| Crystal | System | Method | Remark | Result |
|---|---|---|---|---|
| δ-ZnCl2(100) | reaction Zn* + 2 Cl* + 2 Htfac(g) → Zn vacancy + Zn(tfac)2(g) + 2 HCl(g) (tfac = trifluoroacetylacetonate) at a top Zn atom (originally bonded to 4 Cl), 1.82 nm² cell | HSE06-D3(BJ)//r2SCAN+rVV10 | r2SCAN+rVV10 missed its lab check on which materials etch | overall reaction energy, normalized per atom removed 2.91 eV |
| amorphous indium gallium oxide with an atomic In:Ga ratio of 1:5 | O atom (bonded to 3 Ga; 3.62 Å from the defect) at an O vacancy holding one H (charge -1; as H on metal; the missing O was bonded to 1 In and 2 Ga; nearest metals Ga at 1.7 Å, In at 1.9 Å, Ga at 2.1 Å, Ga at 3.1 Å and Ga at 3.6 Å) | LAK on r2SCAN geometries | such values missed their lab check; a learned potential made the glass; metals trap two of the electrons, and in HSE06 such forms are almost never as stable as charge +1; the sign means little, as η is near 1 | electric quadrupole coupling constant C_Q of the O-17 nucleus -5.07 MHz |
| fluorinated m-ZrO2(-111) with 18.0 F/nm² | reaction Zr* + 4 F* + 2 SiCl4(g) → Zr vacancy + ZrF2Cl2(g) + 2 SiFCl3(g) at a top Zr atom (originally bonded to 6 F; already out on the surface, 6.4 Å from its lattice site), in a rebuilt form of the surface, 1.33 nm² cell | RPBE//r2SCAN+rVV10 | r2SCAN+rVV10 missed its lab check on which materials etch; the surface has many rebuilt forms, and lower ones may exist; the surface is metastable, as it has a lower form | overall reaction energy, normalized per atom removed 0.45 eV |
| pristine copper (111) substrate | N atom (in C6H18N3Sn; bonded to 2 C and Sn; one of 2 alike) of reacted Sn(NMe2)4 (split into C6H18N3Sn (on Cu) and C2H6N (on Cu)), coverage 0.67 per nm² | r2SCAN+rVV10 | other products may be lower | minimum bond distance r_min(N–C) 1.44 Å; distance from N to its farthest bonded C neighbor 1.45 Å; interatomic distance between bonded N and Sn atoms 2.05 Å; height along the surface normal, measured from the adsorbate-free slab's topmost heavy atom 3.6 Å |
| gaseous V(OMe)3 | name: trimethoxovanadium | binary-encounter-Bethe (BEB) theory on Hartree-Fock orbitals with an ωB97M-V threshold | not checked against measurements; its ionization threshold is unsure | electron-impact ionization rate constant (Maxwellian EEDF, T_e = 2 eV) 3.2e-16 m³/s |
| F⁻-induced Ge–Si bond scission in the SiGe model cluster GeH2(SiH3)-SiH3 in water | 4 further explicit waters, etchant at 1 mol/L, direct path with no adduct | ωB97M-V/C-PCM//B3LYP-D4 | this method missed its lab check | G_rel of the reactant complex (RC) at 25 °C, with the infinitely separated reactants set to zero 35.1 kJ mol⁻¹; Gibbs energy of the first transition state relative to the separated reactants (Ge-F forms, Ge-O forms and Ge-Si breaks, 25 °C) 163.8 kJ/mol; Gibbs energy with respect to the infinitely separated reactants of the intermediate with the bond cleaved and a new group attached to the centre at 25 °C 153.1 kJ mol⁻¹; Gibbs free energy ΔG at 25 °C of the second transition state, in which the Ge–F bond breaks and H is transferred, referenced to infinitely separated reactants 160.0 kJ mol⁻¹; Gibbs energy ΔG of the post-reactive complex relative to the reactants at infinite separation (25 °C) 43.7 kJ mol⁻¹ |
| solid Hf(C11H19O2)4 (C11H19O2 has SMILES CC(C)C(=O)C=C([O-])CC(C)(C)C) | molecular crystal, space group C2/c, 2 formula units per primitive cell | r2SCAN+rVV10//rev-vdW-DF2 | the same calculation in rev-vdW-DF2 missed its lab check on differences between like compounds; melting and decomposition are ignored; a very soft mode may overstate the entropy and pressure | vapour pressure at 200 °C expressed as log₁₀(p/Pa) -0.7; vapour pressure at 250 °C expressed as log₁₀(p/Pa) 1.4 |
| pristine (111) facet of Al | ordered monolayer of the sulfonic acid C18H38O3S (R-SO3H → RSO3* + ½ H2, R = octadecyl) | rev-vdW-DF2 | this kind of calculation missed its lab check | packing density with the lowest energy per molecule among 3.63, 4.15 and 4.84 3.63 molecules/nm² |
| bare β-Si3N4(0001) | C atom (in C2H8NSi; bonded to 3 H and N; one of 2 alike) of reacted SiH3(NMe2) (split into C2H8NSi (on N and Si) and H (on Si)), coverage 0.67 per nm² | r2SCAN+rVV10 | the surface is metastable, as it has a lower form; other products may be lower | interatomic distance between bonded C and H atoms 1.09 Å; interatomic distance between bonded C and N atoms 1.51 Å; height along the surface normal, measured from the adsorbate-free slab's topmost heavy atom 2.0 Å |
| a-AlOF | ligand transfer F* + CCl4 → Cl* + CFCl3, which hands Cl to a top Al atom (originally bonded to 4 F and 2 O), 1.39 nm² cell | RPBE//r2SCAN+rVV10 | r2SCAN+rVV10 missed its lab check on barriers; a higher saddle may lie on the way; includes a rearrangement after desorption; one site of one small amorphous model; the starting site has a lower form | E_a,overall (largest rise from any state to a later one, incl. desorption) 1.73 eV |
| p(2×2)-O on Ru(0001) at a quarter monolayer in hcp hollows | gain peak (mostly the rock of CH3 bonded to N) in the infrared difference spectrum (after less before, reacting groups only, field normal to the surface, 20 cm-1 line width) of the step Hf(NMe2)4 → Hf(NMe2)3* + NMe2*, 1.0 nm² cell | r2SCAN+rVV10 | not checked against measurements; the product may have lower forms | IR band strength gained per cell, quoted for a single line with the same peak height 5.2 km/mol |
| interstitial O near the interface of amorphous HfO2 on amorphous In2O3 | 1.4 Å into the amorphous In2O3 from interface 1, bonded to 2 In + 1 O at charge +2, bonded to 4 In at charge -2 | HISS | one site in one model; includes a wider rearrangement of the stack; the defect moves or rebonds away from this site; not converged with the cell's size; its depth differs with its charge; the same calculation in HSE06 missed its lab check | trap energy E_T − E_V for the +2/0 transition, with respect to the a-In2O3 valence band 1.94 eV |